With PBE barriers and bonds in kinetic Monte Carlo, we obtain for Au on Pd(100) at −2% strain, at 470 K and 100 ML/s a log₁₀ of the island density N in cm⁻² of 12.61 and a share of the seed surface remaining bare after 1 ML of growth of 4.76 %.
With PBE barriers and bonds in kinetic Monte Carlo, we obtain for Ag on Pd(100), at 252 K and 0.01 ML/s a log₁₀ of the island density N in cm⁻² of 12.66 and a share of the seed surface remaining bare after 1 ML of growth of 11.9 %.